First-principles data

optB88-vdW//r2SCAN+rVV10 gives the reaction [C6H6N]* + Ru(cymene)(chd) → [C6H6N]Ru(cymene)* + chd (Ru(cymene)(chd) = (1,3-cyclohexadiene)(p-cymene)ruthenium) at a full inhibitor layer of aniline (bound by aniline → C6H6N* + ½ H2; 1.9 per nm²), less one molecule per cell, on clean ruthenium (0001) surface (1.57 nm² cell) (remark: not checked against measurements; from a constrained structure, not a true saddle) a transition-state energy (relative to the separated reactants) of -0.80 eV.
transition-state theory on r2SCAN+rVV10 gives the reaction Si-O + H2O → Si-OH + H-O of one molecule with one Si-O bond in Y2Si2O7 in the amorphous state (at one 1.66 Å bond picked as typical, with the attacked Si bonded to 4 O, and the leaving O to 1 Si and 2 Y at angles of 99° and 126° to the bond) (remark: not checked against measurements; a learned potential made the glass; other bonds change too; the search is unsure in glasses with a metal; rough, as the saddle's unstable mode wasn't resolved; a higher saddle may lie on the way; no tunnelling or back reaction) a log10 of the rate per bond in s⁻¹ (in equilibrium with the gas at 1 bar, 400 °C) of -5.2 and a log10 of the rate per bond in s⁻¹ (in equilibrium with the gas at 1 bar, 900 °C) of -1.0.
DD-PBE0 on HSE06 geometries gives a vacancy of O in HfZrO4 (Pc) (polar orthorhombic phase, Hf and Zr in alternate (001) planes, charge +1, spin 1/2, on the O site with 1 Hf and 2 Zr at a mean 2.11 Å, about C1 symmetry) a net spin on all the Hf atoms of 0.20 electrons, a net spin on all the O atoms of 0.36 electrons and a net spin on all the Zr atoms of 0.44 electrons.
r2SCAN-D4//ωB97X-D3(BJ) predicts that Mg⁺ production in the gas phase through e⁻ + MgCl → Mg⁺ + Cl + 2e⁻ (remark: not checked against measurements) has a thermochemical threshold energy at 0 K of 10.91 eV.
transition-state theory on r2SCAN+rVV10 predicts that the reaction O-H* + Si2H6 → O-SiH2(SiH3)* + H2 on amorphous Si2N2O surface terminated with 1.7 NH2, 3.4 OH and 3.4 NH groups per nm² (1.18 nm² cell, gas at 10 Pa) (remark: this method missed its lab check on sticking probabilities; its edge-sharing tetrahedra may be unusually reactive; one patch of a glass that a learned potential made; the slab has a lower form) has a Arrhenius activation energy of the reaction from the adsorbed state (250 °C) of 1.31 eV, a log10 of the prefactor of the reaction from the adsorbed state in s⁻¹ (250 °C) of 12.0, a log10 of the rate constant of the reaction from the adsorbed state in s⁻¹ (250 °C) of -0.6, a log10 of the reverse rate constant in s⁻¹ (250 °C) of -5.9 and a log10 of the reaction probability per collision (250 °C) of -12.9.
r2SCAN+rVV10 with HSE06 band edges gives In on Ge's site in alpha-GeTe (R3m) (remark: a further charge may be stable; this method missed its lab check) a highest stable charge of 0.00 e and a lowest stable charge of -1 e.
r²SCAN gives N occupying the oxygen site in a-InGaZnO4 cooled from the melt at 270 K/ps (at an O site originally bonded to Ga at 1.83 Å, Zn at 2.02 Å, In at 2.14 Å, In at 2.21 Å) (remark: a learned potential made the glass; not checked against measurements, and a related check on crystals missed; the RPA puts such levels lower in energy; one site in one model) a transition level below conduction band (+1/-1) of 1.02 eV.
ωB97M-V//ωB97X-D3(BJ) predicts that the gas-phase dissociation GeCl3(OSiMe3) → GeCl3 + OSiMe3 (remark: not checked against measurements) has a bond dissociation energy at 0 K of 4.39 eV.
transition-state theory on rev-vdW-DF2//r2SCAN+rVV10 gives the reaction [C5H4N]* + HfCl4 → Cl* + [C5H4N]HfCl3* at a full inhibitor layer of pyridine (bound by pyridine → C5H4N* + ½ H2; 4.6 per nm²) on clean molybdenum (110) surface (1.54 nm² cell, gas at 10 Pa) (remark: not checked against measurements; the product can fall back, so it assumes a further step that takes 1 s; with estimated vibrations) a log10 of the net rate per site in s⁻¹, ignoring competing reactions (150 °C) of -10.9, a log10 of the net rate per site in s⁻¹, ignoring competing reactions (250 °C) of -11.4 and a log10 of the net rate per site in s⁻¹, ignoring competing reactions (350 °C) of -11.6.
PBEsol ΔSCF on r2SCAN+rVV10 geometries gives a surface Hf atom (bonded to 6 O, and to S of the adsorbate; 1.8 Å below the adsorbate-free surface's top heavy atom) beside intact adsorbed HexSH on hydroxylated (-111) surface of monoclinic HfO2 with 2.3 terminal and 2.3 bridging OH groups per nm² (coverage 0.76 per nm²) (remark: its lab check passed, but had no case like this; less sure for a transition metal in a compound) a core-level Hf 4f7/2 binding-energy shift (relative to the substrate's own line) of 0.06 eV.
GGA-PBEsol gives Cu2Cd Laves phase (P63/mmc) (remark: not checked against measurements) a squared Drude plasma energy (along a) of 51.0 eV² and a squared Drude plasma energy (along c) of 40.9 eV².
ωB97X-D3(BJ) predicts that the transition state for the oxidative addition reaction RhCl(CO) + SiH2Cl2 → Rh(SiH2Cl)Cl2(CO) in the gas phase (singlet path, step 1 of 2) has a magnitude of the imaginary frequency of 24 cm-1 and a total Hirshfeld charge on the first reactant's atoms of -0.16 e.